Computed values

Q: What does a mean-field microkinetic model on r2SCAN+rVV10//rev-vdW-DF2 (worse than guessing on published processes) give for rhodium thermal ALD on the Rh(100) surface by alternating Rh(CH2CHCH2)3 and H2 pulses (doses: 10 Pa for 2 s then 100 Pa for 10 s, with 5 s purges) (remark: this model missed its lab check; the precursor already loosens a ligand as it lands; the model has no sink for the precursor's carbon, so any that stays limits growth; saturation is unsure, as dense layers rebuild the surface; self-limited growth)?
A: The net per-cycle Rh growth at 200 °C is 0.66 atoms/nm², the net per-cycle Rh growth at 300 °C is 0.87 atoms/nm² and the net per-cycle Rh growth at 400 °C is 0.85 atoms/nm².

Task: estimate the optB88-vdW on rev-vdW-DF2 geometries result for an ordered monolayer of the phosphonic acid C7H9O3P (R-PO(OH)2 → RPO3H* + H*, R = benzyl, H* on a surface anion) on pristine (10-10) face of GaN (3.04 molecules per nm², 1 per cell) (remark: this kind of calculation missed its lab check; such changes were mostly too negative; protons moved, so the layer isn't quite the equation's product).
Answer: change in work function after coating, taken as the vacuum-level step with band bending neglected 0.69 eV

Q: What does r2SCAN+rVV10 give for the band of the antisymmetric Ru-O stretch of O bonded to three Ru (3 modes per cell) at the reacting site after the step RuO4 → RuO3* + O* on clean Ru(0001) (1.0 nm² cell) (remark: not checked against measurements; the product may have lower forms)?
A: The infrared intensity I_⊥ (per cell, field perpendicular to the surface plane) is 0.5 km/mol.

Task: estimate the PBEsol result for random substitution of molybdenum by silver in molybdenum (space group Im-3m) (12.0 per 100 lattice sites).
Answer: rms displacement u_rms of atoms from their lattice sites 0.08 Å and ε_max, largest principal strain against the volume-matched perfect crystal, in any cell, ±2 pp 0.2 %

Q: What does transition-state theory on ωB97M-V//r2SCAN+rVV10 give for the reaction O-H* + Mn(MeCp)(CO)3 → O-Mn(CO)3* + MeCpH (first ligand exchange) on hydroxylated (101) surface of α-cristobalite SiO2, 4.9 OH nm⁻², all single silanols (1.63 nm² cell) (remark: r2SCAN+rVV10 missed its lab check on barriers; a higher saddle may lie on the way; the products lie above the transition state)?
A: The log₁₀ of the first-order rate constant for reaction from the adsorbed state, in s⁻¹, at 100 °C is -17.0, the log₁₀ of the first-order rate constant for reaction from the adsorbed state, in s⁻¹, at 200 °C is -10.6, the log₁₀ of the first-order rate constant for reaction from the adsorbed state, in s⁻¹, at 300 °C is -6.4 and the log₁₀ of the first-order rate constant for reaction from the adsorbed state, in s⁻¹, at 400 °C is -3.4.

Task: estimate the HSE06 on r2SCAN+rVV10 geometries result for an unsupported (010) nanosheet comprising 2 cationic layers of orthorhombic Pca21-HfO2 (polar axis c, in-plane lattice relaxed, with areas as cut, bare) (remark: not checked against measurements; the film left that phase as it relaxed, and what it became depends on the search; the k-mesh can miss a band edge).
Answer: ionization energy averaged over both surfaces 9.54 eV, EA (average of both surfaces) 2.75 eV and theoretical bandgap (counting any surface states) 6.79 eV

Task: estimate the optB88-vdW//rev-vdW-DF2 result for CH3OH* on Ir(211) at an acac precoverage of 1.6 nm⁻² (1.82 nm² cell, acac: acetylacetonate) (remark: the same calculation in rev-vdW-DF2 missed its lab check on clean surfaces; the layer has a lower arrangement that the search missed; the search may have missed a lower arrangement of the layer; the clean surface's cell may differ in width).
Answer: adsorption energy penalty vs. the clean surface (positive = weaker binding) -0.18 eV

Q: What does ωB97M-V/SMD//B3LYP-D4 give for the wet-etch reaction in which aqueous HF2⁻ breaks the Si-Si bond of silicon modeled as a Si(OH)3-SiH(SiH3)2 cluster (3 further explicit waters, etchant at 1 mol/L, associative path) (remark: this method missed its lab check)?
A: The Gibbs energy change ΔG for forming the prereaction complex from the separated reactants at 25 °C is 7.9 kJ mol⁻¹, the activation free energy from the separated reactants to the first transition state (Si–F bond formation) at 25 °C is 46.0 kJ mol⁻¹, the Gibbs free energy of the first intermediate (adduct) relative to the separated reactants at 25 °C is 24.0 kJ mol⁻¹, the Gibbs energy change from the separated reactants to transition state 2 (Si–Si bond scission) at 25 °C is 44.0 kJ mol⁻¹, the Gibbs energy of the 2nd intermediate with respect to the infinitely separated reactants at 25 °C (bond ruptured, new group attached to the centre) is 5.4 kJ mol⁻¹ and the Gibbs free energy of TS3 (H transfer) relative to the separated reactants at 25 °C is 20.8 kJ mol⁻¹.

Task: estimate the r2SCAN+rVV10 result for the reaction Si-N + HBr → Si-Br + H-N of one molecule with one Si-N bond in amorphous Si4O5N2 (at one 1.73 Å bond picked as typical, with the attacked Si bonded to 2 O and 2 N, and the leaving N to 3 Si at angles of 107° and 129° to the bond) (remark: this method missed its lab check on reaction energies; a learned potential made the glass; the attacked bond doesn't fully break).
Answer: reaction free energy ΔG (T = 25 °C, p = 1 bar for each gas) 2.02 eV, reaction free energy ΔG (T = 400 °C, p = 1 bar for each gas) 2.63 eV and reaction free energy ΔG (T = 900 °C, p = 1 bar for each gas) 3.42 eV

Task: estimate the transition-state theory with Eckart tunneling on r2SCAN-D4//ωB97X-D3(BJ) result for the gas-phase reaction In(CH3)F2 + HF → InF3 + CH4 (remark: the same calculation in ωB97M-V missed its lab check on rates).
Answer: log10 k_HPL at 100 °C (k in cm³/molecule/s) -18.8, log10 k_HPL at 200 °C (k in cm³/molecule/s) -17.7, log10 k_HPL at 300 °C (k in cm³/molecule/s) -16.9 and log10 k_HPL at 400 °C (k in cm³/molecule/s) -16.3

Task: estimate the CCSD(T)//ωB97X-D3(BJ) result for the gas-phase dissociation SiCl3(NEt2) → SiCl2(NEt2) + Cl (remark: not checked against measurements).
Answer: bond dissociation energy D_0 4.75 eV

Task: estimate the PBEsol result for the band of the bend of OH bonded to two Al (mixed with the rock of CH3 bonded to Si; the lower in wavenumber of 2 such; 3 modes per cell) at the reacting site before the step O-SiMe3* + ZnEt2 → O-ZnEt* + SiMe3Et (earlier: SiMe3(NMe2) binds at O-H and loses NMe2 as HNMe2) on hydroxyl-terminated α-Al2O3(0001) (15.3 μ-OH/nm²) (1.4 nm² cell) (remark: such values missed their lab check in r2SCAN+rVV10).
Answer: intensity-weighted centroid of the harmonic frequencies 799 1/cm

Q: What does r²SCAN give for interstitially incorporated Co in amorphous Zn2SiO4 (charge +2, mean over cells' lowest sites) (remark: a learned potential made the glass)?
A: The electrons lost by Co according to Bader charge analysis is 1.38 e and the N↑ − N↓ is 3 μ_B.

Q: What does HSE06 give for a Cr-on-Zr substitution in monoclinic zirconium dioxide (space group P21/c) (charge 0, spin 1, about C1 symmetry, nucleus: O with 1 Cr at 1.88 Å and 2 Zr at 2.08 Å, 1.88 Å from the atom with the most spin)?
A: The ¹⁷O A-tensor eigenvalue of smallest magnitude is -1.11 MHz, the ¹⁷O A-tensor eigenvalue of intermediate magnitude is -4.52 MHz, the ¹⁷O principal hyperfine coupling constant (largest in magnitude) is 9.42 MHz and the core-polarisation term of the isotropic ¹⁷O HFCC is 0.37 MHz.

Q: What does LDA give for ZrO2 (polar orthorhombic, No. 29) doped with La and Ta on 6.25% and 6.25% of the cation sites respectively ((001) film at 0% biaxial strain, one quasi-random Zr28La2Ta2O64 cell, uniform polarization reversal with the polar and spacer layers swapping roles) (remark: not checked against measurements)?
A: The ferroelectric switching energy barrier is 23.9 meV per formula unit, the energy of the switched state relative to the initial state, with the dopant sites unchanged is -3.4 meV per formula unit and the spontaneous polarization P_s (half the switched charge along c) is 53.9 μC/cm2.

Q: What does DD-RSH-CAM give for Br on Sb's site in Al4Sb3As (space group P-43m) (an ordered alloy)?
A: The shortest Br–Al separation, defect charge 0 is 2.49 Å and the Br off-site displacement, q = 0 is 0.98 Å.

Task: estimate the r²SCAN result for heavily vanadium-doped SiGe (F-43m, 1.5×10²¹ dopant atoms/cm³ on 6.25% of the silicon sites) (ordered alloy, periodic array of neutral dopants, at the undoped r2SCAN lattice) (remark: not checked against measurements).
Answer: difference in Fermi level depth in the valence band (with SOC minus without, undoped host, rigid bands, equal hole count) 0.056 eV

Q: What does rev-vdW-DF2 with HSE06 band edges give for a Ba-on-As substitution in α-arsenic tritelluride (on the 4i site with 3 Te neighbours at a mean 2.67 Å, with the pure elements as reservoirs) (remark: a lower state may be missing; not checked against measurements)?
A: The formation energy for E_F in the middle of the band gap is -2.67 eV and the equilibrium charge state for a mid-gap Fermi level is -1 e.

Task: estimate the r2SCAN+rVV10 result for the etch step (*N)2(*NH)SiF + HF(g) + NH3(g) → (*N)(*NH)SiF2 + *NH + NH3(g) (HF breaking the Si-N back bond (to *N), with NH3 as the proton's relay) on amorphous Si3N4 surface terminated with 4.3 NH2 and 4.3 NH per nm² (at the Si that starts bonded to F at 1.61, N at 1.70, N at 1.78 and N at 1.82 Å, whose 1.78 Å bond breaks, 1.16 nm² cell) (remark: not checked against measurements; one patch of a glass that a learned potential made; one site of one small amorphous model; the surface is metastable, as it has a lower form).
Answer: co-adsorption energy of the two reactant molecules (negative if bound) -1.54 eV and energy of reaction for the most favourable site examined, with reactants and products at infinite separation -2.25 eV

Task: estimate the r2SCAN on HSE06 geometries result for the Bi-S pair (Bi_{Si}–S_{Si}) in c-silicon (charge 0, spin 1/2, about Cs symmetry, nucleus: Si with 1 S at 2.30 Å and 3 Si at 2.33 to 2.36 Å, 4.0 Å from the atom with the most spin) (remark: probably depends on the cell's size; the isotropic part lacks core polarization).
Answer: A_iso(²⁹Si) -24.1 MHz and anisotropic part b of the silicon-29 hyperfine interaction (where A∥ = a + 2b) -8.57 MHz

Q: What does PBEsol on rescaled r2SCAN geometries give for a freestanding (100) thin film (t = 0.45 nm) of tantalum monocarbide (space group Fm-3m) (2 atomic layers) (remark: not checked against measurements)?
A: The energy ΔE above the bulk crystalline phase (T = 0 K) is 0.614 eV atom⁻¹ and the excess energy normalized by the nominal surface area at 0 K is 1.99 J m⁻².

Q: What does r²SCAN give for I at an interstitial site in iridium dioxide (space group P42/mnm) (under 1 bar each of HI and H2, if no compound forms) (remark: not checked against measurements; the small cell strains the interstitial, raising its energy)?
A: The log10 of the iodine solubility (atoms per host atom) at 100 °C is -123.8, the log10 of the iodine solubility (atoms per host atom) at 400 °C is -71.2 and the log10 of the iodine solubility (atoms per host atom) at 800 °C is -46.7.

Q: What does r2SCAN on HSE06 geometries give for the Hf-O pair (Hf_{Ga}–O_{i}) in β-gallium(III) oxide (space group C2/m) (charge 0, spin 1/2, on the Ga site with 6 O at a mean 2.00 Å, about C1 symmetry, nucleus: O with 1 Ga at 2.00 Å, 2 O at 2.05 to 2.20 Å and 1 Hf at 2.08 Å, part of the defect and with the most spin) (remark: this charge is never the stable one)?
A: The ¹⁷O nuclear quadrupole coupling e²Qq/h is -7.79 MHz and the spin-up minus spin-down electron count in the atom's Voronoi cell is 0.591 electrons.

Task: estimate the harmonic transition-state theory on RPBE//rev-vdW-DF2 result for loss of one H atom from adsorbed CH3C(CH)CH3 to the surface, forming CH3C(C)CH3* and H*, on Si-terminated Mo5Si3(110).
Answer: log10(k_1/s⁻¹), forward step, T = 200 °C 5.3, log10(k_1/s⁻¹), forward step, T = 300 °C 6.8, log10(k_1/s⁻¹), forward step, T = 400 °C 7.9 and 300 °C reverse rate constant per site at unit coverages, log10(k/s⁻¹) 3.9